Formula	Case	Theory	Remark	Lower limit of log10 of the uptake rate on Ru(0001) over that on SiO2 (150 °C)	Lower limit of log10 of the uptake rate on Ru(0001) over that on SiO2 (250 °C)	Upper limit of log10 of the uptake rate on Ru(0001) over that on SiO2 (150 °C)	Upper limit of log10 of the uptake rate on Ru(0001) over that on SiO2 (250 °C)
bare Ru(0001) versus amorphous SiO2 with 4.1 OH per nm²	initial uptake of (benzene)(1,3-cyclohexadiene)ruthenium after the inhibitor bis(dimethylamino)dimethylsilane (100 Pa; a full layer wherever it stays), precursor at 10 Pa	transition-state theory on rev-vdW-DF2//r2SCAN+rVV10 (no better than guessing on published processes)	this method missed its lab check on sticking probabilities; first steps on ideal surfaces, not a film's selectivity; one patch of a glass that a learned potential made; the limits are for a further step that takes 1 s or no time; the slab has a lower form; this approach missed its lab check on selectivity; uptake on Ru(0001) may be too high; uptake on SiO2 is rough	16.6	13.5	22.3	20.7